According to DFT (r2SCAN), monoclinic Np2 P2 U3 (No. 12) has an atomic volume of 20 Å³ per atom.
According to r2SCAN+rVV10, triclinic C$_{14}$H$_{13}$NO$_2$ (No. 2) has an energy spacing of the two uppermost valence bands of 0.04 eV.
At the r2SCAN+U+rVV10 level, triclinic Cl6 Mn1 Pd1 Tl1 (No. 1) shows a closest Mn–Cl contact distance of 2.23 Å, a closest Pd–Cl contact distance of 2.28 Å and a closest Tl–Cl contact distance of 3.08 Å.
At the DFT (r2SCAN) level, orthorhombic Pd3 Pt1 Sb2 (No. 36) shows a closest Pd–Sb contact distance of 2.61 Å and a closest Pt–Sb contact distance of 2.63 Å.
According to r2SCAN+rVV10, the 119Sn Mössbauer spectrum of Cs2Sn3Sb2S10 (P21/c) has a mean IS (vs. CaSnO$_3$ or SnO$_2$) of 1.22 mm/s.
According to r2SCAN+rVV10, triclinic P1 Se4 Y1 (No. 2) has an average Bader volume per Y atom of 15.5 Å3, an average Bader volume per P atom of 14.6 Å3 and an average Bader volume per Se atom of 32.9 Å3.
At the DFT (r2SCAN) level, tetragonal Ba1 Ga3 Pt1 (No. 107) shows an unscreened Drude plasma energy of 5.14 eV, a minimum principal-axis bare plasma energy ħω_p,min of 4.12 eV, a first (lowest) plasmon energy of 11.97 eV, a localized surface plasmon resonance quality factor −ε$_1$/ε$_2$ at 633 nm of 0.82, an α$_s$ (opaque sample) of 35 % and a visible light transmission (VLT) through a 10 nm film of 30 %.
According to DFT (r2SCAN), tetragonal Ca1 La2 Pd2 (No. 127) has an enthalpy of formation of -0.7 eV per atom.
At the r2SCAN+rVV10 level, monoclinic Au1 Ir2 La6 Te3 (No. 12) shows an average partial charge on lanthanum by Bader partitioning of 1.53 e, an average partial charge on iridium by Bader partitioning of -1.96 e, an average partial charge on gold by Bader partitioning of -1.40 e and an average partial charge on tellurium by Bader partitioning of -1.28 e.
At the DFT (r2SCAN) level, tetragonal Ag4 Al3 Zn1 (No. 139) shows a closest Ag–Al contact distance of 2.82 Å and a closest Ag–Zn contact distance of 2.82 Å.
At the DFT (r2SCAN) level, hexagonal Ga3 Mg2 Pd1 (No. 194) shows a N(E$_F$) of 0.23 per eV per atom.
At the r2SCAN+rVV10 level, monoclinic Cr1 Ru1 Sb6 (No. 12) shows a plasma frequency of 1.64 eV, a root-mean-square Fermi velocity of 2.23 ×10⁵ m/s, a ρ·λ of 46.2 ×10⁻¹⁶ Ω m², a ħω_p,min of 1.43 eV, a Drude plasma energy (maximum over directions) of 1.79 eV and a product of bulk resistivity and mean free path (ρ$_{0λ}$) along the optimal axis of 40.1 ×10⁻¹⁶ Ω m².
At the hybrid DFT (HSE06) level, orthorhombic Y$_4$C$_2$PH (No. 63) shows a calculated bandgap of 0.2 eV.
At the DFT (r2SCAN) level, tetragonal Ni3 P4 Sc2 (No. 115) shows a real part of the dielectric function at 633 nm of 3.4 and an imaginary part of the dielectric function at 633 nm of 17.
At the DFT (r2SCAN) level, monoclinic CaV$_2$O$_6$ (calcium metavanadate) (No. 12) shows an electron mass parallel to the b-axis of 4.2 m_0, an electron effective mass m$_e$* at 29° from the (001) normal of 14 m_0 and an electron effective mass at 29° from the a axis of 39 m_0.
At the DFT (r2SCAN) level, tetragonal Ga5 In1 Ti4 (No. 83) shows a small-sphere absorption in water over the 400–700 nm range of 13 μm²/μm³ and a small-sphere absorption in water over the 700–1350 nm range of 5.2 μm²/μm³.
According to DFT (r2SCAN), tetragonal Ca2 Mg1 Si4 Zn3 (No. 115) has a product of resistivity and electron mean free path along the least favourable axis of 114 ×10⁻¹⁶ Ω m².
At the DFT (r2SCAN) level, rhombohedral Cr2 Mn7 Zr3 (No. 166) shows a Zr 4d orbital occupancy per atom of 3.2, a barycentre of the filled part of the Zr 4d band referenced to the Fermi energy of -1.82 eV, a Cr 3d orbital occupancy per atom of 5.0, a barycentre of the filled part of the Cr 3d band referenced to the Fermi energy of -2.49 eV, a Mn 3d orbital occupancy per atom of 5.7 and a barycentre of the filled part of the Mn 3d band referenced to the Fermi energy of -2.77 eV.
At the DFT (r2SCAN) level, La2Ni3Sb4 (P-4m2) shows an atomic volume of 22 Å³ per atom.
At the DFT (r2SCAN) level, orthorhombic B4 Mg1 Ta1 (No. 71) shows an interband ε$_2$ averaged over 800–2500 nm of 9.9.
At the DFT (r2SCAN) level, LiSn2F5 (Cc) shows an energy spacing of the two uppermost valence bands of 0.00 eV.
According to DFT (r2SCAN), orthorhombic In9 Ru4 Y11 (No. 65) has a Ru-site V$_{zz}$ of 6.21 ×10²¹ V/m², an EFG asymmetry parameter η at the Ru site of 0.63, a magnitude of the Ru quadrupole coupling constant of 69.1 MHz and a maximum ruthenium nuclear quadrupole resonance (NQR) frequency of 19.4 MHz.
According to r2SCAN+rVV10 shifted to the HSE06 gap, tetragonal Br2 Cl4 Ge1 Rb2 (No. 139) has a calculated absorption onset energy minus bandgap of 0.60 eV, an E$_{onset}$ (direct absorption, α = 10/μm) of 3.96 eV, an α at 589 nm (direct transitions only) of 0.00 per μm and an ideal solar cell efficiency for a 0.5 μm thick absorber with direct absorption only of 3.0 %.
According to DFT (r2SCAN), tetragonal Fe1 Ni12 Zn3 (No. 123) has a N(E$_F$) of 0.64 per eV per atom.
At the DFT (r2SCAN) level, monoclinic In2 Sn3 Sr1 (No. 15) shows a small-sphere absorption in water over the 400–700 nm range of 10 μm²/μm³ and a small-sphere absorption in water over the 700–1350 nm range of 2.7 μm²/μm³.
According to hybrid DFT (HSE06), orthorhombic Bi1 Cu1 S3 Sr1 (No. 63) has a calculated bandgap of 2.4 eV.
At the r2SCAN+rVV10 level, monoclinic Cd2 Cs2 Mg1 Te4 (No. 12) shows an electron effective mass m$_n$* (density of states) of 1.2 m_0, a N$_C$ (300 K) of 3.3e+19 cm^-3, an energy distance from the lowest conduction band to the next of 0.16 eV, a hole effective mass m$_h$* of 0.96 m_0, a density-of-states mass m$_d$* for holes of 2.5 m_0 and an effective density of states for holes at T = 300 K of 9.8e+19 cm^-3.
At the DFT (r2SCAN) level, Pt5GaP (P4/mmm) shows a Pt 5d orbital occupancy per atom of 8.9, a barycentre of the filled part of the Pt 5d band referenced to the Fermi energy of -3.84 eV, a Ga 4s orbital occupancy per atom of 1.2, a barycentre of the filled part of the Ga 4s band referenced to the Fermi energy of -7.55 eV, a Ga 4p orbital occupancy per atom of 2.2 and a barycentre of the filled part of the Ga 4p band referenced to the Fermi energy of -5.16 eV.
At the DFT (r2SCAN) level, cubic Au1 Ga1 Sc2 (No. 225) shows an unscreened Drude plasma energy of 4.39 eV, a first (lowest) plasmon energy of 13.22 eV, an α$_s$ (opaque sample) of 49 %, a visible light transmission (VLT) through a 10 nm film of 33 % and an interband ε$_2$ averaged over 800–2500 nm of 17.
At the r2SCAN+rVV10 level, monoclinic Bi3 Sb1 Se3 (No. 11) shows a Pugh's ratio B/G of 1.67, a longitudinal wave speed c$_L$ of 2.55 km s⁻¹, a transverse sound velocity of 1.47 km s⁻¹, an average sound velocity of 1.63 km s⁻¹, a θ$_D$ of 153 K and a minimal lattice thermal conductivity (k$_{min}$) of 0.30 W m-1 K-1.
According to r2SCAN+U, monoclinic Am5 O12 V2 (No. 12) has an Am-6d N(E$_F$) per eV per Am atom of 0.040, an Am-5f N(E$_F$) per eV per Am atom of 1.30, a V-3d N(E$_F$) per eV per V atom of 0.28 and an O-2p N(E$_F$) per eV per O atom of 0.11.
According to DFT (r2SCAN), Y2Ni12Si7 (P-6) has an Y-4d N(E$_F$) per eV per Y atom of 0.55, a Ni-3d N(E$_F$) per eV per Ni atom of 0.40 and a Si-3p N(E$_F$) per eV per Si atom of 0.25.